Simulation summary

Task: estimate the r²SCAN on HSE06 geometries result for Ca on Al's site next to Sc on Al's site in wurtzite AlN (P63mc) (charge +1, spin 1, about Cs symmetry, nucleus: Al with 4 N at 1.85 to 1.94 Å, 1.94 Å from the atom with the most spin, mean of 2 alike) (remark: the isotropic part lacks core polarization).
Answer: isotropic ²⁷Al hyperfine coupling a -10.8 MHz and axial ²⁷Al hyperfine coupling b (A∥ = a + 2b) 0.36 MHz

Task: estimate the DD-PBE0 on HSE06 geometries result for a defect pair of an Y-on-Al substitution and a vacancy on the O sublattice in alpha-alumina (R-3c) (charge +1, spin 1/2, about C1 symmetry, nucleus: Al with 5 O at 1.79 to 1.98 Å, 2.94 Å from the atom with the most spin) (remark: the isotropic part lacks core polarization).
Answer: isotropic ²⁷Al hyperfine coupling a 46.8 MHz and axial ²⁷Al hyperfine coupling b (A∥ = a + 2b) 8.17 MHz